Calculated properties

Q: What does HSE06 hybrid DFT give for an As vacancy near the interface of Al<sub>2</sub>O<sub>3</sub> on As-terminated GaAs(001) (0.7 Å into the GaAs from interface 1, the upper As-terminated (001) face of GaAs against Al2O3) (remark: one site in one model; shallow levels aren't counted; includes a wider rearrangement of the stack; the defect moves or rebonds away from this site)?
A: The q(E<sub>F</sub> = E<sub>VBM</sub>), GaAs is 0.00 e and the q(E<sub>F</sub> = E<sub>CBM</sub>), GaAs is -1 e.